PBEsol gives Ge in hcp Ru at the symmetric tilt grain boundary with boundary plane (10-12) and rotation axis [1-210] (solute coverage of one atom per 0.69 nm²) (remark: only its sign in r2SCAN was checked against measurements) a Rice-Wang change in the work of separation per solute atom (negative if embrittling) (solute at its most stable site on either fracture surface) of -1.48 eV.
r2SCAN gives Sn at the coincidence interface of Ru(0001) with Ti-terminated TiN(111) (one solute atom per 1.01 nm², matched at 16:13 surface cells, rotated by 13.9°, TiN strained by 0.3% and 0.3%) (remark: this method missed its lab check; an idealized interface, with no sites tried inside the TiN; the conductor would break within itself first) a Rice-Wang change in the work of separation per solute atom (negative if embrittling) (solute on the TiN fracture surface) of -0.94 eV and a change in the work of separation per area (solute on the TiN fracture surface) of -0.15 J/m².
PBEsol gives interstitial F at the coincidence interface of C54 TiSi2(001) with N-terminated wurtzite AlN(000-1) (solute density one per 0.79 nm², 4:9 coincidence cell, 0.1° rotation, AlN strained by 2.5% and 1.9%, cell setting with a shortest and c longest) (remark: the same calculation in r2SCAN missed its lab check; an idealized interface, with no sites tried inside the AlN; the fracture surfaces are metastable; a lower, rearranged form on a fracture surface isn't counted; the conductor would break within itself first; includes a transfer of charge that parted faces wouldn't have) a Rice-Wang change in the work of separation per solute atom (negative if embrittling) (solute on the AlN fracture surface) of 1.12 eV.
r2SCAN gives tantalum substituted for aluminum at the (112)[1-10] symmetrical tilt grain boundary in theta-CuAl2 (solute coverage of one atom per 0.83 nm²) (remark: not checked against measurements; the fracture surfaces are metastable) a Rice-Wang change in the work of separation per solute atom (negative if embrittling) (solute at its most stable site on either fracture surface) of 0.29 eV, a change in the work of separation per area (solute at its most stable site on either fracture surface) of 0.06 J/m² and a free-surface segregation energy from a substitutional site in bulk CuAl2 (negative if bound) (solute at its most stable site on either fracture surface) of -0.21 eV.
RPBE gives Cu on the Sc site at the coincidence interface between Al3Sc(111) and Ta-terminated TaN(0001) in the WC structure (one solute per 0.87 nm² of interface, lattice-matched at 1:4 surface cells with a 0° twist, mismatch strain of -1.6% and -1.6% taken up by TaN) (remark: the same calculation in r2SCAN missed its lab check; an idealized interface, with no sites tried inside the TaN; the conductor would break within itself first) a Rice-Wang change in the work of separation per solute atom (negative if embrittling) (solute on the Al3Sc fracture surface) of 0.12 eV.
r2SCAN+rVV10 gives substitutional W on the Sc sublattice at the Al3Sc(111)/bilayer graphene coincidence interface (one solute atom per 0.87 nm², matched at 3:16 surface cells, rotated by 30°, graphene strained by 1.8% and 1.8%) (remark: the same calculation in r2SCAN missed its lab check; an idealized interface, with no sites tried inside the graphene) a Rice-Wang change in the work of separation per solute atom (negative if embrittling) (solute on the Al3Sc fracture surface) of 0.02 eV and a change in the work of separation per area (solute on the Al3Sc fracture surface) of 0.00 J/m².
PBEsol gives Ti-for-Si substitution at the commensurate tetragonal MoSi2(110)/β-Si3N4(0001) interface (one solute per 0.53 nm² of interface, lattice-matched at 3:1 surface cells with a 29.9° twist, mismatch strain of 3.1% and 2.8% taken up by Si3N4) (remark: the same calculation in r2SCAN missed its lab check; an idealized interface, with no sites tried inside the Si3N4; the fracture surfaces are metastable) a Rice-Wang change in the work of separation per solute atom (negative if embrittling) (solute on the MoSi2 fracture surface) of 0.49 eV.
RPBE gives Ru at a Ni site of the [-111] Σ7 (321) symmetric tilt grain boundary in NiAl with the CsCl structure (solute coverage of one atom per 0.92 nm²) (remark: not checked against measurements) a Rice-Wang change in the work of separation per solute atom (negative if embrittling) (solute at its most stable site on either fracture surface) of 0.05 eV.
RPBE gives Zn substituting for Si at the (011) twin boundary in MnP-type NiSi (one solute atom per 0.66 nm²) (remark: not checked against measurements) a Rice-Wang change in the work of separation per solute atom (negative if embrittling) (solute at its most stable site on either fracture surface) of -0.49 eV.
RPBE+D4 predicts that Hf at the coincidence interface of Cu(111) with two sheets of graphene (one solute atom per 0.66 nm², matched at 12:13 surface cells, rotated by 16.1°, graphene strained by -1.5% and -1.5%) (remark: the same calculation in r2SCAN missed its lab check; an idealized interface, with no sites tried inside the graphene) has a Rice-Wang change in the work of separation per solute atom (negative if embrittling) (solute on the graphene fracture surface) of 4.88 eV.
r2SCAN predicts that Co solute atom at the Σ3 (112) symmetric tilt grain boundary about [1-10] in fcc Rh (solute coverage of one atom per 0.71 nm²) (remark: only its sign was checked against measurements) has a Rice-Wang change in the work of separation per solute atom (negative if embrittling) (solute left where the cleavage finds it) of -0.10 eV and a change in the work of separation per area (solute left where the cleavage finds it) of -0.02 J/m².
r2SCAN predicts that F solute at the Σ7(321)[-111] STGB of fcc Cu (solute coverage of one atom per 0.96 nm²) (remark: only its sign was checked against measurements) has a Rice-Wang change in the work of separation per solute atom (negative if embrittling) (solute at its most stable site on either fracture surface) of -1.70 eV and a change in the work of separation per area (solute at its most stable site on either fracture surface) of -0.28 J/m².
RPBE gives P at the Cu(111)/C-terminated 3C-SiC(-1-1-1) coincidence interface (one solute per 0.72 nm² of interface, lattice-matched at 13:9 surface cells with a 13.9° twist, mismatch strain of -1.4% and -1.4% taken up by SiC) (remark: the same calculation in r2SCAN missed its lab check; an idealized interface, with no sites tried inside the SiC; includes a transfer of charge that parted faces wouldn't have) a Rice-Wang change in the work of separation per solute atom (negative if embrittling) (solute on the SiC fracture surface) of -0.86 eV.
RPBE gives magnesium at the coincidence-lattice interface of iridium (111) with the (0001) face of β-phase Si3N4 (one solute per 1.60 nm² of interface, lattice-matched at 25:3 surface cells with a 30° twist, mismatch strain of 3.2% and 3.2% taken up by Si3N4) (remark: the same calculation in r2SCAN missed its lab check; an idealized interface, with no sites tried inside the Si3N4; the fracture surfaces are metastable) a Rice-Wang change in the work of separation per solute atom (negative if embrittling) (solute on the Ir fracture surface) of 0.56 eV.
RPBE gives Mg_Al at the Al-terminated θ-CuAl2(001)/TiN(001) coincidence interface (one solute per 0.72 nm² of interface, lattice-matched at 1:4 surface cells with a 0° twist, mismatch strain of 0.3% and 0.3% taken up by TiN) (remark: the same calculation in r2SCAN missed its lab check; an idealized interface, with no sites tried inside the TiN) a Rice-Wang change in the work of separation per solute atom (negative if embrittling) (solute on the TiN fracture surface) of 1.73 eV.
RPBE predicts that the Cu-for-Sc substitution at the coincidence-type interphase boundary between (111)-oriented Al3Sc and (0001)-oriented Ti (one solute per 0.87 nm² of interface, lattice-matched at 1:4 surface cells with a 0° twist, mismatch strain of -1.6% and -1.6% taken up by Ti) (remark: the same calculation in r2SCAN missed its lab check; an idealized interface, with no sites tried inside the Ti; the conductor would break within itself first) has a Rice-Wang change in the work of separation per solute atom (negative if embrittling) (solute on the Al3Sc fracture surface) of 0.69 eV.
r2SCAN predicts that Zr-segregated Mo(110)/Ru(0001) coincidence interface (one solute per 1.05 nm² of interface, lattice-matched at 15:16 surface cells with a 24.7° twist, mismatch strain of 3% and 0.9% taken up by Ru) (remark: this method missed its lab check; an idealized interface, with no sites tried inside the Ru) has a Rice-Wang change in the work of separation per solute atom (negative if embrittling) (solute on the Mo fracture surface) of -0.58 eV and a change in the work of separation per area (solute on the Mo fracture surface) of -0.09 J/m².
RPBE predicts that yttrium at the coincidence-lattice interface of copper (111) with the (0001) face of β-phase Si3N4 (one solute per 0.50 nm² of interface, lattice-matched at 9:1 surface cells with a 0° twist, mismatch strain of -0.3% and -0.3% taken up by Si3N4) (remark: the same calculation in r2SCAN missed its lab check; an idealized interface, with no sites tried inside the Si3N4; the conductor would break within itself first; the fracture surfaces are metastable) has a Rice-Wang change in the work of separation per solute atom (negative if embrittling) (solute on the Cu fracture surface) of 0.33 eV.
r2SCAN predicts that N at the coincidence interface of Rh(111) with N-terminated WC-type TaN(0001) (one solute per 1.00 nm² of interface, lattice-matched at 16:13 surface cells with a 13.9° twist, mismatch strain of 1.5% and 1.5% taken up by TaN) (remark: this method missed its lab check; an idealized interface, with no sites tried inside the TaN; the host has moments that may be an artifact; the fracture surfaces are metastable) has a Rice-Wang change in the work of separation per solute atom (negative if embrittling) (solute on the Rh fracture surface) of -1.62 eV and a change in the work of separation per area (solute on the Rh fracture surface) of -0.26 J/m².
rev-vdW-DF2 gives Mg substituting for Co at the coincidence interface of Si-terminated CoSi2(111) with two sheets of graphene (one solute atom per 1.10 nm², matched at 3:7 surface cells, rotated by 10.9°, graphene strained by 0.1% and 0.1%) (remark: the same calculation in r2SCAN missed its lab check; an idealized interface, with no sites tried inside the graphene) a Rice-Wang change in the work of separation per solute atom (negative if embrittling) (solute on the graphene fracture surface) of 2.11 eV.
PBEsol gives W on Mo sites at the (211) twin boundary in C11b MoSi2 (solute coverage of one atom per 0.85 nm²) (remark: not checked against measurements) a Rice-Wang change in the work of separation per solute atom (negative if embrittling) (solute at its most stable site on either fracture surface) of 0.00 eV.
PBEsol gives F at the Ir/TaN coincidence phase boundary, (111) plane of Ir against the N-terminated (0001) plane of WC-type TaN (one solute per 1.02 nm² of interface, lattice-matched at 16:13 surface cells with a 13.9° twist, mismatch strain of 2.7% and 2.7% taken up by TaN) (remark: the same calculation in r2SCAN missed its lab check; an idealized interface, with no sites tried inside the TaN; the fracture surfaces are metastable) a Rice-Wang change in the work of separation per solute atom (negative if embrittling) (solute on the TaN fracture surface) of -4.27 eV.
PBEsol gives Co substituting for Mo at the coincidence interface of tetragonal MoSi2(110) with Ti-terminated TiN(111) (one solute atom per 0.71 nm², matched at 4:9 surface cells, rotated by 0.1°, TiN strained by 0.9% and 0.6%) (remark: the same calculation in r2SCAN missed its lab check; an idealized interface, with no sites tried inside the TiN; the conductor would break within itself first) a Rice-Wang change in the work of separation per solute atom (negative if embrittling) (solute on the MoSi2 fracture surface) of -0.55 eV.
PBEsol gives platinum at the coincidence-lattice interface of copper (111) with the titanium-terminated (111) face of TiN (one solute per 0.66 nm² of interface, lattice-matched at 4:3 surface cells with a 30° twist, mismatch strain of -2.4% and -2.4% taken up by TiN) (remark: the same calculation in r2SCAN missed its lab check; an idealized interface, with no sites tried inside the TiN; the conductor would break within itself first) a Rice-Wang change in the work of separation per solute atom (negative if embrittling) (solute on the TiN fracture surface) of 0.03 eV.